[transition-state theory on HSE06-D3(BJ)//r2SCAN+rVV10] amorphous HfO2 film surface with an areal OH density of 6.7/nm², reaction O-H* + Hf(NMe2)4 → O-Hf(NMe2)3* + HNMe2 (Hf(NMe2)4 = tetrakis(dimethylamido)hafnium) at a full inhibitor layer of FC6H4NH2 (bound by FC6H4NH2 + OH* → C6H5NF* + H2O; 3.3 per nm²), less one molecule per cell,, surface cell area 1.19 nm², p = 10 Pa (remark: not checked against measurements; one patch of a glass that a learned potential made; with estimated vibrations): log10 of the site-normalised net rate (s⁻¹) at 150 °C, parallel reactions not considered = 0.6, log10 of the site-normalised net rate (s⁻¹) at 250 °C, parallel reactions not considered = -0.7, log10 of the site-normalised net rate (s⁻¹) at 350 °C, parallel reactions not considered = -1.5